Calculated properties

HfTa₃Si₂ (Fmm2, No. 42); r2SCAN meta-GGA; crystallographic density Dx: 13.01 g/cm^3; E_compound − E_competing phases: 34 meV per atom; DOS at the Fermi level: 0.54 per eV per atom
CaFe2O4-type BaLa₂O₄; HSE06 hybrid DFT; calculated smallest direct band-gap energy Eg,dir: 4.61 eV
MgHg2Cd2Te5 (I-4m2), (101) surface; r2SCAN+rVV10; surface energy: 0.39 J m⁻²
α-SrTa₂O₆; r2SCAN meta-GGA (remark: no self-trapped carrier was found); EST (electron): 0.00 eV
Cu2BeSiTe4 (I-4); HSE06 hybrid DFT; calculated bandgap energy: 1.35 eV
BaCuTe2 (P21/c); r2SCANh; enthalpy of formation: -1.08 eV/atom
MnSn2I6 (P-31m), (0001) surface; the study of adsorption in HSE06 (starting from r2SCAN's structures); CO adsorption energy (HSE06): -0.01 eV
ScRh₁₆Pt₇(110) surface (Cm, No. 8); r2SCAN meta-GGA; surface energy: 2.39 J m⁻²
LaNiGa (Pnma, No. 62); r2SCAN meta-GGA; compression modulus: 76 GPa
K₂TiS₃ (C2/c, No. 15); the study of doping limits (r2SCAN, against HSE06's band edges); n-type doping limit below the conduction band minimum: -0.23 eV
Zr₃SiO₈(001) surface (I4̄2m, No. 121); band alignment (HSE06, as a correction to r2SCAN) (remark: about 0.4 eV more on a face of like energy); barrier height for electron injection from InP (HSE06): 1.18 eV; minimum carrier injection barrier from InP at the lowest-energy surface in HSE06: 1.18 eV
Sr₂V₃O₉ (Cc, No. 9); r2SCAN+rVV10; largest local moment: 0.68 μ_B; μ0M: 0.00 T; magnetic energy difference ΔE = E_other − EFM (lowest-energy other order): -6 meV per magnetic atom
SnGe₇O₁₆(332) surface (Pmmm, No. 47); r2SCAN meta-GGA; surface energy: 1.36 J m⁻²
Ba₅Au₂O₈ (I4/mmm, No. 139); r2SCAN meta-GGA; mean atomic volume: 17.6 Å³/atom
MgCd₃Te₄ (I4̄2m, No. 121); r2SCAN+rVV10; crystallographic density Dx: 5.28 g/cm^3; E_compound − E_competing phases: 2 meV per atom; E_coh: 2.62 eV/atom
GeAsSe (Pnna); r2SCAN+rVV10; net magnetic moment μ: 0.00 μB/atom